PET-OMat-S (machine-learned potential) run on trigonal Ca3SiS (P3m1) (remark: without LO-TO splitting) finished: highest zone-center phonon = 312 cm-1
GGA-PBEsol run on rock-salt ZrN (Fm-3m) (remark: without LO-TO splitting) finished: highest zone-center phonon = 501 cm-1
PET-OMat-S+D3(BJ) (machine-learned potential) run on orthorhombic SbSBr (Pnma) (remark: without LO-TO splitting) finished: highest zone-center phonon = 315 cm-1
PET-OMAD-S (machine-learned potential) run on orthorhombic PdHg7 (Pmm2) (remark: without LO-TO splitting) finished: highest zone-center phonon = 185 cm-1